First-principles data

PBEsol on r²SCAN+rVV10 geometries run on t-HfO2 (100) slab in vacuum (P42/nmc, 8 cation layers), reference cell for hkl: 3.6 × 3.6 × 5.2 Å, adsorbate loading per face: 4 H2O per 37 Å² (remark: the same calculation in r2SCAN+rVV10 missed its lab check; it may have no barrier to the lower form; only metastable) finished: surface formation energy (mean of both faces, relative to the crystal and free H2O at 0 K) = -0.60 J/m2
r²SCAN+rVV10//rev-vdW-DF2 run on the reaction Al(CH3CH(CH2)CH3)F* → AlF* + CH3CH(CH2)CH3* on Al-terminated Al3Ti(110) (remark: the same calculation in rev-vdW-DF2 missed its lab check; the top lies below the separated reactants or products) finished: E_TS − E_IS, with the adsorbed reactant as initial state = 0.50 eV
HSE06 on r²SCAN geometries run on amorphous Ga-Zn-O with Ga:Zn = 2:1, O atom (neighbours Ga at 1.85 Å (which has 4 O), Ga at 1.88 Å (3 O), Zn at 1.98 Å (4 O); 2.8 Å from the defect) at an O vacancy (charge +1; the missing O was bonded to 3 Ga; nearest metals Ga at 1.6 Å, Ga at 1.9 Å, Ga at 2.1 Å, Zn at 3.2 Å and Ga at 3.2 Å) (remark: a learned potential made the glass; this form is never the stable one in HSE06) finished: integrated s spin density within the atom's PAW sphere = 0.007 electrons, p-electron spin moment of the atom within its PAW sphere = 0.069 electrons
r²SCAN+rVV10 run on alpha-MoO3 (Pnma), interstitial K finished: distance between K and its nearest neighbor O in the +1 charge state = 2.24 Å
PBEsol run on rutile TiO2 with 1 Al for Ti and 1 F for O in 8 formula units, lowest arrangement found, (101) film clamped to the lattice of MoO2, space group P1 (remark: not checked against measurements; for one orientation of the dopants) finished: energy of the strained cell relative to the stress-free cell = 91.1 meV per formula unit, average in-plane stress (tensile positive) = 9.4 GPa, in-plane misfit strain from the basal lattice constant (tensile positive) = 5.74 %, strain applied to the film plane via the c lattice parameter (tension positive) = -5.50 %
HSE06-D3//r²SCAN+rVV10 run on B2H6 adsorbate on the (101) surface of α-cristobalite SiO2 with a single silanol coverage of 4.9 per nm², undissociated, 0.61 molecules/nm² (remark: the same calculation in r2SCAN+rVV10 missed its lab check) finished: ΔE_ads (negative means binding) = -0.32 eV
rev-vdW-DF2 run on CH2C(C)CH adsorbed on Si-terminated tetragonal MoSi2(112) (remark: the surface itself rearranges) finished: minimum bond length from adsorbed-species carbon to surface silicon = 1.87 Å, minimum bond length from adsorbed-species carbon to surface molybdenum = 2.29 Å, largest C-C bond length inside the adsorbate = 1.52 Å, intramolecular C–H bond length of the adsorbed species = 1.10 Å
r2SCAN run on amorphous In-Zn-O with In:Zn = 1:3, Zn atom (bonded to 4 O; 3.82 Å from the defect) at interstitial H (charge +1; as a hydroxyl; nearest metals Zn at 2.4 Å, Zn at 2.4 Å, Zn at 2.4 Å, In at 2.5 Å and In at 2.7 Å) (remark: not checked against measurements; a learned potential made the glass; without the cell's charged background, about 0.2 eV higher per unit of positive charge; with the core hole its sign may differ) finished: Zn 1s binding energy shift in the initial-state approximation, relative to the Zn mean in the pristine film = -0.13 eV, Zn 1s BE shift (initial state only, same atom, defective minus pristine) = 0.11 eV
LAK on r²SCAN geometries run on amorphous 1:1:2 indium-gallium-zinc oxide, Ga atom (neighbours O at 1.80, 1.83 and 1.87 Å; nearest metal Zn at 2.75 Å; 1.88 Å from the defect) with the most spin in its sphere at an O vacancy (charge +1; the missing O was bonded to 1 In, 1 Ga and 2 Zn; nearest metals Zn at 1.8 Å, Ga at 1.9 Å, In at 2.2 Å, Zn at 2.4 Å and In at 3.4 Å) (remark: a learned potential made the glass; it may ionize in a larger cell; this form is never the stable one in HSE06) finished: integrated s spin density within the atom's PAW sphere = 0.051 electrons, p-electron spin moment of the atom within its PAW sphere = 0.074 electrons, on-site d spin population (PAW sphere) = 0.013 electrons
r²SCAN on HSE06 geometries run on diamond cubic Si (Fd-3m), C on Si's site next to S on Si's site, charge +1, spin 1/2, about C3v symmetry, nucleus: Si with 4 Si at 2.35 to 2.36 Å, 4.01 Å from the atom with the most spin, mean of 3 alike (remark: sensitive to the k-mesh; the isotropic part lacks core polarization) finished: ²⁹Si isotropic hyperfine coupling constant = 4.52 MHz, ²⁹Si anisotropic hyperfine parameter b (with A∥ = a + 2b) = -0.53 MHz
HSE06 run on Lu3Ge4 (Cmcm), relaxed using the r2SCAN functional, a the shortest axis and c the longest finished: (ρ₀λ)_a, constant mean free path = 22.2 ×10⁻¹⁶ Ω m², ρλ along the b axis at constant λ = 35.8 ×10⁻¹⁶ Ω m², resistivity–mean free path product for transport along c, constant-λ approximation = 26.0 ×10⁻¹⁶ Ω m², resistivity-mean free path product ρλ in the constant-λ approximation (from the orientationally averaged conductivity) = 26.9 ×10⁻¹⁶ Ω m²
r²SCAN-D4/SMD//B3LYP-D4 run on the aqueous cleavage of the Si-O bond of Si(CH3)3-OSiH3 (a cluster model of a low-k organosilicate) by H2PO4⁻, 3 further explicit waters, etchant at 1 mol/L, direct path with no adduct (remark: this method missed its lab check) finished: Δ‡G at 25 °C (greatest increase from the reactants or any preceding local minimum) = 114.4 kJ mol⁻¹, log10 k (Eyring, per bond, k in s⁻¹, 25 °C, 1 M etchant) = -7.2
harmonic transition-state theory on RPBE//rev-vdW-DF2 run on reaction Nb(N(CH3)2)5* + H* → Nb(N(CH3)2)4* + HN(CH3)2* on Si-terminated NbSi2(10-12) (remark: the saddle is only one stage's, and another may be higher; DFT didn't follow the whole path) finished: log10 of the forward rate coefficient in s⁻¹ per surface site at 200 °C, for unit coverages of the reactants = 7.0, log10 of the forward rate coefficient in s⁻¹ per surface site at 300 °C, for unit coverages of the reactants = 7.9, log10 of the forward rate coefficient in s⁻¹ per surface site at 400 °C, for unit coverages of the reactants = 8.6, log10 k_b (s⁻¹ per site, unit coverages) at 300 °C = 2.9
r²SCAN+rVV10 run on Si0.5Ge0.5(100)-(2×1), with one Cl on each dimer atom, SiHCl3 adsorbed, 1.22 nm² cell (remark: one random arrangement of the alloy) finished: d(Si_ads–Cl_surf), shortest = 3.69 Å
vdW-DF2 run on Mo(CO)6 on an initially clean (100) surface of TiN, undissociated, 0.86 molecules/nm² finished: min. d(C–Ti), adsorbate C to surface Ti = 2.21 Å
scalar-relativistic r²SCAN run on an isolated pair of neutral B and In atoms, lowest electronic state found, spin-unrestricted finished: N↑ − N↓ at 0.125 Å separation = 0.00, N↑ − N↓ at 0.15 Å separation = 0.00, N↑ − N↓ at 0.2 Å separation = 2, N↑ − N↓ at 0.25 Å separation = 2, N↑ − N↓ at 0.3 Å separation = 2, N↑ − N↓ at 0.35 Å separation = 2
HSE06 run on beta-silicon nitride (P63/m), sulfur atom occupying a nitrogen lattice site (SN), global-minimum configuration found for each charge state (remark: a doubtful state; not checked against measurements) finished: defect relaxation volume in charge state -1 at E_F = E_VBM = 9.9 Å^3, relaxation volume of the defect with charge -1, electron chemical potential at the CBM = 7.7 Å^3, rate of change of the formation energy with equibiaxial tensile strain in (001), charge -1, Fermi level at the top of the valence band = -372 meV/%, strain sensitivity of the defect formation energy under [100] uniaxial tensile stress, signed minimum over orientations (q = -1, Fermi level at VBM) = -175 meV/%, strain coefficient of the formation energy (tension positive) for uniaxial loading along [100] with free lateral relaxation, most positive over orientations, charge -1, Fermi level at E_V = -50 meV/%
r²SCAN+rVV10 run on O-deficient, Ni-doped monoclinic ZrO2 (P21/c), 9.38% of cation sites holding Ni and 4.69% of O sites empty for charge neutrality, σ = 0, single SQS configuration, Zr29Ni3O61 finished: mean static k value at fixed strain = 18.5, smallest principal static relative permittivity, strain-clamped = 16.2, middle principal static relative permittivity at fixed strain = 18.8, highest principal component of the static clamped-strain permittivity = 20.5
r²SCAN + Landauer transport run on fcc-Ir(111)/rs-TiN(001)/fcc-Ir(111) with a 2-atomic-layer TiN film, stack listed bottom to top, 16:11:16 surface unit cells, maximum strain 2.4%, twist between close-packed rows of successive crystals 4° then 4°, leads twinned (remark: this method missed its lab check on sharp joins of pure metals; an idealized interface) finished: specific resistance (resistance × area) = 2.40 fΩ m², mean probability of electron backscattering at the interface = 82.0 %, Landauer conductance per unit cross-sectional area = 0.3418 ×10¹⁵ S/m²
r²SCAN-D4//ωB97X-D3(BJ) run on gaseous CF3OCF=CF2, name: perfluoro(methyl vinyl ether) (remark: not checked against measurements) finished: vertical electron detachment energy of the anion = 2.14 eV
LAK + Landauer transport run on bcc-W(110)/F/bcc-W(110) with an interfacial F areal density of 7 nm⁻², stacking from bottom to top, close-packed rows parallel (remark: the same calculation in r2SCAN missed its lab check on sharp joins of pure metals; an idealized interface) finished: specific resistance (resistance × area) = 1.42 fΩ m², mean probability of electron backscattering at the interface = 49.8 %, Landauer conductance per unit cross-sectional area = 0.3498 ×10¹⁵ S/m²
LDA run on cation–anion codoped Pca2₁ Hf0.5Zr0.5O2 (Gd on 3.12% of cation sites, F on 1.56% of anion sites), fully relaxed (zero stress), one Zr16Hf15GdO63F SQS realization, single ferroelectric domain, Voigt axes 1 ∥ long lattice vector and 3 ∥ P counted from fluorite (remark: not checked against measurements) finished: d33 = -3.1 pm/V, d31 = -1.0 pm/V, d32 = -2.3 pm/V, d15 = -1.8 pm/V, d24 = 8.3 pm/V, effective piezoelectric coefficient d33,f of a clamped film along c = -4.24 pm/V
r2SCAN run on single N-for-O substitution in an amorphous InGaZnO4 model obtained by cooling at 3 K ps⁻¹ (remark: a learned potential made the glass; not checked against measurements, and a related check on crystals missed; a single hole may be bound too weakly) finished: standard deviation of the (+1/0) charge transition level over sites = 0.29 eV, standard deviation of the (0/-1) charge transition level over sites = 0.31 eV, SD over sites of the (+1/0) CTL above the VBM = 0.28 eV, SD over sites of the (0/-1) CTL above the VBM = 0.33 eV
transition-state theory on optB88-vdW//r²SCAN+rVV10 run on Mo(110) (clean surface), reaction Ru(tmm)(CO)3 → Ru(tmm)(CO)2* + CO* (Ru(tmm)(CO)3 = tricarbonyl(trimethylenemethane)ruthenium) at a full inhibitor layer of trimethoxy(propyl)silane (bound by Si(nPr)(OMe)3 → SiC5H13O2* + CH2O* + ½ H2; 2.0 per nm²), lateral cell area 1.54 nm², under 10 Pa of gas (remark: not checked against measurements; from a constrained structure, not a true saddle; the inhibitors move aside, over an unknown barrier; the product can fall back, so it assumes a further step that takes 1 s; the top may be a constrained point on the way into the layer; with estimated vibrations) finished: log10 of the site-normalized net reaction rate in s⁻¹ at 150 °C, with competing channels neglected = -7.1, log10 of the site-normalized net reaction rate in s⁻¹ at 250 °C, with competing channels neglected = -8.7, log10 of the site-normalized net reaction rate in s⁻¹ at 350 °C, with competing channels neglected = -9.8